DFT results

Q: What does PET-OMat-S (machine-learned potential) give for Fe2RuPd2Ni3 [Pmm2] (-0.75% equibiaxial strain in (010))?
A: The volume is 12.6 Å³ per atom.

Q: What does DFT (PBEsol) give for MgCd2BeS4 [P3m1]?
A: The formation energy is -0.84 eV per atom.

Task: estimate the r2SCAN meta-GGA result for MgAgSb [F-43m] (+2.4% equibiaxial strain in (001)).
Answer: density of states within about 0.2 eV of the Fermi level 0.127 states/eV per atom, energy relative to the unstrained cell 4.333 meV/atom and mean in-plane stress, positive in tension 1.180 GPa

Task: estimate the DFT (PBEsol) result for CoNi3GeSi3 [Pm] (+3% biaxial strain in the (010) plane, other dimensions held).
Answer: calculated band gap 0.00 eV